low-density amorphous InGaZnO<sub>4</sub> (5.53 g/cm³), O atom (neighbours Ga at 1.94 Å (which has 4 O), Ga at 1.98 Å (4 O), Zn at 2.03 Å (4 O), In at 2.32 Å (4 O); 3.52 Å from the defect) at an O vacancy holding one H (charge 0; as H on metal; the missing O was bonded to 1 In and 2 Ga; nearest metals Ga at 1.7 Å, In at 2.3 Å, Ga at 2.5 Å, Ga at 3.5 Å and Zn at 3.6 Å) by LAK on r2SCAN geometries (remark: not checked against measurements; a learned potential made the glass; it may ionize in a larger cell; this form is never the stable one in HSE06) → ¹⁷O a<sub>iso</sub> -106 MHz, ¹⁷O hyperfine coupling A<sub>xx</sub> (smallest-magnitude principal value) -95.0 MHz, principal value of A(¹⁷O) with the second-largest magnitude -95.0 MHz, largest-magnitude ¹⁷O A-tensor principal component -128 MHz